{"formula": "InGaSSe", "case": "two-dimensional structure, +0.5% biaxial strain in its plane", "xc": "MS2", "remark": "doubtful", "ionization potential (IP) [eV]": 6.04}
{"formula": "nickel copper oxide (NiCu2O4)", "sg": "I41/a", "xc": "PET-OMAD-S (machine-learned potential)", "average volume per atom [Å³/atom]": 9.5}
{"formula": "MnFePd3Ni3", "sg": "P-4m2", "case": "-2.4% biaxial strain in the (100) plane", "xc": "DFT (PBEsol)", "average volume per atom [Å³/atom]": 12.3}
{"formula": "SrTi2SnO6", "sg": "P4/mmm", "xc": "SCAN", "remark": "doubtful", "direction-averaged hole mass mh (harmonic mean) [m_0]": 0.829}
{"formula": "intermetallic Hf4AuCu", "sg": "C2/m", "case": "-3% biaxial strain in the (001) plane", "xc": "MACE-MPA-0 (machine-learned potential)", "average volume per atom [Å³/atom]": 19.0}
{"formula": "intermetallic Ag2CuSn", "sg": "P3m1", "xc": "PET-MAD-S 1.6 (machine-learned potential)", "elastic constant C44 [GPa]": 17.13, "Poisson's ratio (Voigt–Reuss–Hill average)": 0.403, "vL (polycrystal) [km/s]": 3.393, "transverse sound velocity vt of the polycrystalline aggregate [km/s]": 1.366, "Debye temperature derived from elastic moduli [K]": 175.6}
{"formula": "PtNi3SiGe3", "sg": "Pm", "xc": "r2SCAN meta-GGA", "average DOS within approximately ±0.2 eV of the Fermi level [states/eV per atom]": 0.313}
{"formula": "NbN", "sg": "I41md", "case": "+2% biaxial strain in the (100) plane", "xc": "DFT-LDA", "calculated bandgap energy [eV]": 0.24, "observed": "unstrained NbN (δ, cubic, Fm-3m): band gap = 0 eV (a metal, no gap)"}
{"formula": "Li4H4SeSO10", "sg": "P1", "case": "-1% uniaxial strain along [100]", "xc": "PET-MAD-S 1.6 (machine-learned potential)", "average volume per atom [Å³/atom]": 10.6}
{"formula": "ordered Na0.5Li0.5Te", "sg": "P3m1", "xc": "DFT (PBEsol)", "average volume per atom [Å³/atom]": 28.0}
{"formula": "AlIn3O6", "sg": "R3", "case": "-2.4% biaxial strain in the (11-20) plane, other dimensions held", "xc": "DFT (PBE)", "remark": "doubtful", "strain energy per atom [meV per atom]": 17.25}
{"formula": "Sc4InN5", "sg": "C2/m", "case": "-1.6% biaxial strain in the (001) plane", "xc": "DFT (PBE)", "mean in-plane stress σ∥ (positive = tensile) [GPa]": -6.947}
{"formula": "ordered Sc2S1.5Se1.5", "case": "two-dimensional structure", "xc": "HSE06 hybrid DFT", "electron affinity χ [eV]": 4.60}
{"formula": "Bi2Se", "sg": "P-3m1", "case": "+3% biaxial strain in the (10-10) plane", "xc": "r2SCAN meta-GGA", "mean in-plane stress σ∥ (positive = tensile) [GPa]": 1.333}
{"formula": "ordered Sc0.875In0.125N", "sg": "P2/m", "xc": "DFT (PBE)", "shortest Sc nearest-neighbour distance [Å]": 2.215, "maximum first-shell bond length around scandium [Å]": 2.287}
{"formula": "strontium titanium ruthenium oxide (Sr2TiRuO6)", "sg": "I4/m", "xc": "DFT (PBEsol)", "magnetization M [μB per atom]": 0.19}
{"formula": "ordered W0.5Mo0.5Co3", "sg": "P-6m2", "case": "-1% uniaxial strain along [0001]", "xc": "PET-OMat-S (machine-learned potential)", "average volume per atom [Å³/atom]": 11.4}
{"formula": "Sb2Se8I", "sg": "I422", "xc": "PET-OMat-S (machine-learned potential)", "formation energy per atom [eV per atom]": 0.04}
{"formula": "ordered Cd0.5Zn0.5Te", "sg": "P3m1", "case": "+1.5% uniaxial strain along [11-20]", "xc": "DFT (PBE)", "strain energy per atom [meV per atom]": 0.838, "applied uniaxial stress (σ > 0 for tension) [GPa]": 0.621}
{"formula": "ruthenium cobalt nickel silicide (RuCo2NiSi8)", "sg": "P4/mmm", "case": "at 2 GPa", "xc": "SevenNet-l3i5 (machine-learned potential)", "average volume per atom [Å³/atom]": 13.3}
{"formula": "barium hydride fluoride (BaHF)", "sg": "F-43m", "xc": "PET-MAD-S 1.6 (machine-learned potential)", "G_Hill [GPa]": 25.41, "Young's modulus E in the Hill approximation [GPa]": 63.51, "elastic constant C11 [GPa]": 69.54, "elastic constant C12 [GPa]": 28.69, "elastic constant C44 [GPa]": 29.40, "Poisson's ratio (Voigt–Reuss–Hill average)": 0.250}
{"formula": "In2Ga2SSe3", "sg": "P3m1", "case": "-3% biaxial strain in the (0001) plane, other dimensions held", "xc": "r2SCAN+rVV10", "calculated smallest valence-to-conduction band gap at the same k-point [eV]": 1.441}
{"formula": "intermetallic NiAg9", "sg": "P-6m2", "xc": "r2SCAN meta-GGA", "calculated bandgap energy [eV]": 0.00}
{"formula": "gallium indium nitride (Ga5InN6)", "sg": "P3m1", "xc": "r2SCAN0", "calculated bandgap energy [eV]": 2.80}